Nb-doped 2H-WSe2 (P63/mmc, 12.5% of W sites substituted, 2.0×10²¹ cm⁻³), layered bulk, neutral dopants in a periodic supercell, undoped r2SCAN+rVV10 lattice parameters, without SOC by TASK on r2SCAN+rVV10 geometries (remark: not checked against measurements) => energy of the VBM above the Fermi level for the undoped host at the same hole concentration, assuming rigid bands 0.460 eV, Fermi-level density of states N(E_F) for the same number of holes in rigid host bands 1.1e+22 per eV per cm³
heavily boron-doped 3C-SiC (F-43m, doping concentration 1.5×10²¹ cm⁻³, 3.12% Si-site substitution), periodically repeated neutral dopants, lattice constants fixed at the undoped r2SCAN values, no SOC by TASK on r2SCAN geometries (remark: not checked against measurements) => energy of the VBM above the Fermi level for the undoped host at the same hole concentration, assuming rigid bands 0.166 eV, Fermi-level density of states N(E_F) for the same number of holes in rigid host bands 1.3e+22 per eV per cm³
GaAs (F-43m) at a substitutional Cd doping level of 6.9×10²⁰ cm⁻³ (Ga-site dopant fraction x = 3.12%), periodically repeated neutral dopants, lattice constants fixed at the undoped r2SCAN values, no SOC by TASK on r2SCAN geometries (remark: not checked against measurements) => E_VBM − E_F 0.218 eV, Fermi level position below the conduction band minimum 1.697 eV
Ga-doped Si3Ge (P-4m2, 1.5×10²¹ cm⁻³, 12.5% of Ge sites substituted), chemically ordered alloy, periodic neutral impurities, r2SCAN lattice of the undoped host, spin-orbit coupling neglected by TASK on r2SCAN geometries (remark: not checked against measurements) => distance of E_F below the VB edge (undoped host, equal number of holes, jellium countercharge) 0.478 eV